Li2Sn3PbCl10 in P1 was studied in DFT (PBEsol) (remark: doubtful), where its electron effective mass equals 0.68 m_e.
SnZn3S4 in P-43m was studied in N12, where its electron effective mass equals 0.38 m_e.
Ca2ZnNAs in P2_1/m was studied in N12 (remark: doubtful), where its electron effective mass equals 0.15 m_e.
RbAuS2 in P4/mbm was studied in DFT (PBEsol), where its electron effective mass equals 0.63 m_e.